Simulation summary

## cubic BaTiO3 [Pm-3m]
PET-OMat-S (machine-learned potential) results
energy relative to the Amm2 structure: 14.84 meV/atom